First-principles data

Compound & Symmetry & System & Method & Remark & Result \\
\hline
alpha-O₄Sr₂V & - & substitutional cerium on the strontium site, substitution level 1/10 & HSE & - & net spin moment of the cell 7 μB; largest spin moment on one atom 1.298 μB \\
Na2LiIrCl6 & R3 & Hg substituting for Na (site 1 of 2), 1 in 8 & LDA & - & net spin moment of the cell 0.942 μB; largest spin moment on one atom 0.266 μB \\
MnNi₄Pd & F-43m & neutral interstitial nitrogen, supercell size: 24 atoms & HSE & doubtful & net spin moment of the cell 25.05 μB \\
wolframite-type InO₄V & P2/c & substitutional manganese on the indium site, substitution level 1/4 & GGA-PBEsol & - & net spin moment of the cell 4 μB; largest spin moment on one atom 3.130 μB \\